Simulation summary

Q: What does r²SCAN give for the Ni3Sn-type lanthanum trialuminide (0001) surface in P6_3/mmc?
A: The surface formation energy is 1.26 J/m^2.

Task: estimate the r²SCAN result for the tetragonal ScTiRh2SbTe (111) surface in P-4m2.
Answer: surface formation energy 1.48 J/m^2

Q: What does r²SCAN give for the (101) surface of orthorhombic Ca4Cu3Ga intermetallic in Pmc2_1?
A: The surface formation energy is 0.73 J/m^2.

Q: What does r²SCAN give for the (100) surface of monoclinic silver gallium tantalum oxide (Ag4GaTa3O12) in P2_1/m?
A: The surface formation energy is 0.77 J/m^2.

Task: estimate the r²SCAN result for the (01-15) surface of rhombohedral scandium aluminum oxide (ScAl3O6) in R3.
Answer: surface formation energy 1.88 J/m^2

Q: What does r²SCAN give for the (110) surface of orthorhombic TaNi2Ru intermetallic in Cmcm?
A: The surface formation energy is 2.66 J/m^2.

Q: What does r²SCAN+rVV10 give for the (101) surface of tetragonal lithium palladium scandium telluride (LiPd2ScTe2) in I-42d?
A: The surface formation energy is 0.92 J/m^2.

Q: What does r²SCAN+rVV10 give for the orthorhombic ordered In0.5Ga0.5As (010) surface in Pmn2_1?
A: The surface formation energy is 0.75 J/m^2.